Calculated properties

orthorhombic Rh₂Ti (Cmmm)
functional: DFT-HSE06
calculated band gap: 0.00 eV

orthorhombic MoW₃ (Cmmm), using the W₃Cr cell parameters
functional: DFT-HSE06
calculated band gap: 0.00 eV

CaMg5Se6 (C2/m), at 8 GPa
functional: vdW-DF-C09
calculated band gap: 2.50 eV

monoclinic AlO₄W (C2/m), ε_biax = +1% in the (010) plane
functional: DFT-HSE06
calculated band gap: 2.32 eV

tetragonal AgCuGa₂La (I4̄m2), using the MgLaCuGa₂ cell parameters
functional: DFT-HSE06
calculated band gap: 0.00 eV

rhombohedral I₆Mo (R3̄), at 8 gigapascals
functional: DFT-HSE06
calculated band gap: 0.00 eV

trigonal AlGa₄LuP₆ (P3m1)
functional: DFT-HSE06
calculated band gap: 1.83 eV

trigonal Br₆Cs₂Th (P3̄m1)
functional: LC-ωPBE
calculated band gap: 10.56 eV

trigonal HfSe₃Te₃Zr₂ (P3m1), at 4.5 gigapascals
functional: HSEsol
calculated band gap: 0.00 eV

tetragonal Ge₄HfNi₂V (P4mm), using the HfTiNi₂Ge₄ cell parameters
functional: DFT-PBEsol
calculated band gap: 0.00 eV

tetragonal B₂Mo (I4₁/amd), using the TaB₂ cell parameters
functional: DFT (LDA)
calculated band gap: 0.00 eV
measured: unstrained B2Mo (phase not stated): band gap = 0 eV (a metal, no gap)

orthorhombic CdO₄PbZn (Imma)
functional: SCAN+rVV10
remark: doubtful: the gap is so narrow that the bands may be crossed or inverted
calculated band gap: 0.09 eV